1. silicon(IV) selenide (space group Ibam): HSE06+D3 calculated bandgap 2.94 eV [experimental value: SiSe2 (phase not stated): band gap = 2.4 eV]
2. SrH2S2, sheet, two layers, parallel, H over S: r²SCAN+rVV10 calculated bandgap 4.21 eV
3. TaNbB₃ (space group C2/m), SL with (m, n) = (2, 2): DFT (PBEsol) calculated bandgap 0.00 eV
4. ScTiCuAl₃ (space group P-6m2), SL with (m, n) = (2, 2): hybrid DFT (HSE06) calculated bandgap 0.00 eV